Simulation summary

Experiment gives Au (Fm-3m) a mean surface energy of 1.39 J/m² (at the melting point). r2SCAN+SOC gives the (110) surface of Au (space group Fm-3m) (7.2 Å film) (remark: doubtful: it includes the strain energy of another functional's geometry) a surface energy of 1.12 J m⁻². LDA gives the (101) surface of CeFe2Si2 (space group I4/mmm) (3.6 Å film) (remark: doubtful) a DOS within ~0.2 eV of E_F of 1.174 states/eV per atom.